Q: What does transition-state theory on optB88-vdW//r2SCAN+rVV10 give for the reaction O-H* + Ru(tmm)(CO)3 → O-Ru(CO)3(tmm·H)* (Ru(tmm)(CO)3 = tricarbonyl(trimethylenemethane)ruthenium) at a full inhibitor layer of trimethoxy(propyl)silane (bound by Si(nPr)(OMe)3 + H* → SiC5H13O2* + CH4O; 2.8 per nm²), less one molecule per cell, on a-SiO₂ slab with 4.1 surface OH per nm² (1.45 nm² cell, gas at 10 Pa) (remark: not checked against measurements; an unconfirmed saddle; one patch of a glass that a learned potential made; the slab has a lower form; with estimated vibrations)?
A: The Arrhenius activation energy of the reaction from the adsorbed state (250 °C) is 1.39 eV, the log10 of the rate constant of the reaction from the adsorbed state in s⁻¹ (250 °C) is -1.3, the log10 of the reverse rate constant in s⁻¹ (250 °C) is 4.1 and the log10 of the forward rate per site in s⁻¹, ignoring the reverse reaction (250 °C) is -5.3.